At the r2SCAN+rVV10 with HSE06 band edges level, cubic KCl(100) grown on tetragonal K$_2$PdCl$_4$(001) shows a VBO (film − the substrate) of -0.851 eV and a CBO (film − the substrate) of 2.69 eV. At the r2SCAN+rVV10 with HSE06 band edges level, I-42d CuGaSe2(101) on R-3m SrCN2(01-12), fit 3 shows a VBO (film − the substrate) of 0.560 eV and a CBO (film − the substrate) of -2.48 eV. According to r2SCAN+rVV10, a monoclinic HfSe$_3$(001)/cubic Gd$_2$O$_3$(110) junction has a W$_{sep}$ of 0.478 J/m^2, a shortest interatomic distance across the interface of 3.08 Å and an interface dipole (ID) of 0.410 eV. According to r2SCAN+rVV10, an orthorhombic Rb$_2$Se$_3$(110)/cubic Si(111) junction has a shortest interatomic distance across the interface of 2.36 Å. According to r2SCAN+rVV10 with HSE06 band edges, hexagonal WN(10-10) on cubic Ge(111), coincidence cell 3 (remark: this method failed a lab check: a barrier's change between two metals on one substrate) has a φ$_{Bn}$ of 0.747 eV and a φ$_{Bp}$ of -0.0756 eV. According to r2SCAN+rVV10 with HSE06 band edges, GaSe monolayer on an Os(10-10) electrode (remark: this method failed a lab check: a barrier's change between two contacts, against spectra) has a φ$_{Bn}$ of 0.962 eV and a φ$_{Bp}$ of 2.03 eV. At the r2SCAN+rVV10 level, a delafossite PtCoO$_2$(01-12)/cubic ScAuSn(110) junction (remark: this method failed a lab check: work of separation) shows a W$_{sep}$ of 3.06 J/m^2. At the r2SCAN+rVV10 with HSE06 band edges level, Pt(111) bonded to rock salt-structured KCl(001) shows a φ$_{Bn}$ of 3.74 eV.